Crystal & Space group & System & Theory & Remark & Surface formation energy [J m-2] \\
\hline
TiIrGe & No. 62 & (100) face & r2SCAN meta-GGA & - & 1.8 \\
Ag$_{2}$HgSiSe$_{2}$S$_{2}$ & No. 31 & (010) face & r2SCAN+rVV10 & - & 0.3 \\
Ba$_{4}$In$_{2}$O & No. 141 & (001) face & r2SCAN meta-GGA & - & 0.5 \\
Tl$_{2}$MgSnTe$_{4}$ & No. 121 & (100) face & r2SCAN+rVV10 & - & 0.3 \\
Tm$_{2}$Hg & No. 62 & (101) face & r2SCAN+rVV10 & - & 1.5 \\
Mg$_{2}$Sn$_{3}$O$_{8}$ & No. 186 & (10$\bar{1}$3) face & r2SCAN+U & may be polar & 1.2 \\
Cd$_{5}$OS$_{4}$ & No. 82 & (100) face & r2SCAN meta-GGA & - & 0.6 \\
BaHgS$_{2}$ & No. 26 & (101) face & r2SCAN meta-GGA & - & 0.5 \\